Calculated properties

DFT-PBE predicts that monoclinic Ho₂CoSi₂ (C2/m) has a lattice constant a of 10.37 Å, a lattice constant b of 4.119 Å, a lattice constant c of 9.946 Å and a β of the conventional cell of 119.2 °.
DFT-PBE gives monoclinic Hg₂CdTe₃ (C2) ((001) in-plane biaxial strain of +2.4%) an energy relative to the unstrained cell of 2.634 meV/atom and a mean in-plane stress, positive in tension of 0.553 GPa.
DFT-PBE gives TaVS5 (Pmm2) a lowest optical phonon at the zone centre (negative if imaginary) of -38.05 cm⁻¹.
DFT-PBE gives magnesite (magnesium carbonate) (R-3c) a formation energy of -2.07 eV per atom. When it is measured, the formation enthalpy is -1112.9 kJ/mol (298 K).